First-principles data

compound, system, functional, largest spin moment on one atom [μB]
normal spinel MgIn₂O₄, "neutral V_In, calculated in a cell of 28 atoms", PBE+D3(BJ), 0.483